crystal, space group, theory, result
Mn2Co6C, Fm-3m, r2SCAN, density of states at the Fermi level 1.16 per eV per atom
CdFe2F6, P42/mnm, r2SCAN+U, calculated energy gap 1.88 eV
Zr3GeP, Cmcm, r2SCAN, compression modulus 125 GPa
Ba2NiCuN, P4/mmm, r2SCAN, ratio of absorption cross-section to particle volume for a small sphere suspended in water at wavelengths of 400 to 700 nm 23 μm²/μm³; ratio of absorption cross-section to particle volume for a small sphere suspended in water at wavelengths of 700 to 1350 nm 10 μm²/μm³
GdAu2O4, C2/c, r2SCAN, Au–O nearest-neighbor distance 2.01 angstrom; Gd–O nearest-neighbor distance 2.41 angstrom
Cs2KTe3, Cmcm, r2SCAN+rVV10, reflectivity (450 nm) 15 %; reflectivity (550 nm) 33 %; reflectivity (633 nm) 38 %; reflectivity (650 nm) 39 %
SrMnSnBr6, P-31c, r2SCAN+U+rVV10, energy above the convex hull 62 meV atom⁻¹; D_calc 4.24 g/cm3; formation energy with SOC -1.437 eV/atom
LiSrUBr6, P-31c, HSE06, largest sphere-integrated U moment magnitude 2.79 μB
Cs2Li2PaSe4, C2/m, r2SCAN+rVV10, mean Cs Bader volume 37.9 Å3; mean Li Bader volume 3.7 Å3; mean Pa Bader volume 21.7 Å3; mean Se Bader volume 39.8 Å3
α-bismuth trioxide, -, r2SCAN, stiffness coefficient c44 23.7 GPa; stiffness coefficient c55 35.7 GPa; stiffness coefficient c66 45.1 GPa; stiffness coefficient c15 11.9 GPa; stiffness coefficient c25 3.8 GPa; stiffness coefficient c35 12.1 GPa
Ba2CoRhO6, I4/mmm, r2SCAN+U, mean Ba Bader volume 20.4 Å3; mean Co Bader volume 7.9 Å3; mean Rh Bader volume 10.0 Å3; mean O Bader volume 11.6 Å3
RbYMnWO6, P21, r2SCAN+U, Rb-site V_zz -4.00 ×10²¹ V/m²; rubidium electric field gradient (EFG) asymmetry parameter 0.68; magnitude of e²qQ/h at the Rb site 12.9 MHz; highest nuclear quadrupole resonance frequency of rubidium 6.93 MHz; Y-site V_zz 5.45 ×10²¹ V/m²; yttrium electric field gradient (EFG) asymmetry parameter 0.90
Mg2Sn2AsP3, C2, r2SCAN+rVV10 shifted to the HSE06 gap, n(0) 2.91; electronic contribution to the dielectric constant 8.44; optical constant n at 589 nm 3.42; long-wavelength birefringence 0.040; Δn at 589 nm 0.059; direct absorption edge (α = 1 μm⁻¹) 2.02 eV
MnGe2F6, P21/c, r2SCAN+U, Néel point 2.3 K; molecular-field ordering temperature 2.9 K; Curie-Weiss temperature θ_CW -1.6 K; bandwidth of spin-wave excitations 0.36 meV; maximum magnon propagation speed 0.18 km/s; slowest spin-wave velocity v_sw 0.11 km/s
Fr2KTlBr6, Fm-3m, r2SCAN+rVV10, band center ε_4p − E_VBM of occupied Br states -0.86 eV
Y2Sc, C2/m, r2SCAN, closest Y–Y contact distance 3.33 angstrom; Y–Sc nearest-neighbor distance 3.39 angstrom
Ba2ScNpO6, Fm-3m, r2SCAN+U, magnetic moment per atom 0.00 μ_B/atom
NaBiMnCl6, P-31c, r2SCAN+U+rVV10, stiffness coefficient c11 47.3 GPa; stiffness coefficient c12 24.5 GPa; stiffness coefficient c13 17.0 GPa; stiffness coefficient c33 29.6 GPa; stiffness coefficient c44 11.4 GPa; stiffness coefficient c15 1.1 GPa
PrZnGa, P63/mmc, r2SCAN, magnitude of e²qQ/h at the Ga site 11.6 MHz; highest nuclear quadrupole resonance frequency of gallium 5.82 MHz
WO2F2, Pmc21, r2SCAN+rVV10, electron band mass 0.85 m0
Mn5Nb(PO4)6, P1, r2SCAN+U, "bulk/shear modulus ratio 2.56; longitudinal wave speed c_L 7.15 km/s; S-wave velocity V_S 3.62 km/s; v_m 4.06 km/s; Debye temperature (Θ_D) 521 K; κ_L,min 1.5 W m⁻¹ K⁻¹"
C14H6K2O18Tb2, P-1, r2SCAN+rVV10, compression modulus 36 GPa
NbN (niobium mononitride), I41md, r2SCAN + spin-orbit coupling, spin splitting of the valence band 18 meV; CB spin splitting 42 meV
Rb2KNpO4, C2/m, r2SCAN shifted to the HSE06 gap, n(0) 1.81; electronic contribution to the dielectric constant 3.29; optical constant n at 589 nm 1.86; long-wavelength birefringence 0.174; Δn at 589 nm 0.232; Abbe number 22
Ca2Ni3O8, C2/m, r2SCAN+U, modulus of rigidity (G) 60.9 GPa; Young's modulus of elasticity 161 GPa; transverse contraction ratio 0.32; D_calc 4.44 g/cm3; bulk modulus B 146 GPa; universal elastic anisotropy (A_U) 0.76
Cs2Au3Tl, Pmma, r2SCAN, atomic volume 31.7 Å³ per atom
Zr6Zn23B, Fm-3m, r2SCAN, bare plasma frequency ω_pl 2.27 eV; √⟨v_F²⟩ 2.91 ×10⁵ m/s; ρ·λ 30.0 ×10⁻¹⁶ Ω m²
Fe2GaCl8, Cm, HSE06, calculated energy gap 1.34 eV
Na2WCl6, P21/c, r2SCAN+U+rVV10, energy above the convex hull 0.0 meV atom⁻¹; D_calc 3.47 g/cm3
Ca3Rh2, R-3, r2SCAN, ε_2 at 3 eV excluding the intraband (Drude) term 11; ε_2 at 5 eV excluding the intraband (Drude) term 3.3
CoPtIrO6, P-31c, r2SCAN+U, Co-site V_zz 10.1 ×10²¹ V/m²; cobalt electric field gradient (EFG) asymmetry parameter 0.00; magnitude of e²qQ/h at the Co site 103 MHz; highest nuclear quadrupole resonance frequency of cobalt 22.0 MHz; O-site V_zz -9.63 ×10²¹ V/m²; oxygen electric field gradient (EFG) asymmetry parameter 0.43
Zr4GaSnN2, P-6m2, r2SCAN, Fermi-level DOS including spin-orbit effects 0.42 per eV per atom